Simulation summary

PET-MAD, by heating in classical dynamics gives Al$_{7}$Ga$_{2}$ (Cmmm) (temperature: 800) a lowest temperature at which the thermally averaged structure changes symmetry on heating in MD with a foundation-model potential of 225 K. PET-MAD, by heating in classical dynamics predicts that InMg$_{3}$ (Fm$\bar{3}$m) (temperature: 800) has a lowest temperature at which the thermally averaged structure changes symmetry on heating in MD with a foundation-model potential of 75 K.